DFT results

| Formula | Case | Theory | Remark | P⊥(mid-film)/P⊥(bulk) [%] |
|---|---|---|---|---|
| (001)-oriented polar orthorhombic Hf0.5Zr0.5O2 (space group Pca2_1) between short-circuited titanium-terminated TiN(111) electrodes | 8 cation planes thick, ordered alloy, rock-salt TiN strained to fit the film, abrupt single-domain model, polarization counted from cubic fluorite, with 1/2 O removed and 1/2 N added for each outermost cation at its top interface, polarized toward the top interface | r2SCAN+rVV10 | not checked against measurements; the film became distorted at an interface | 93 |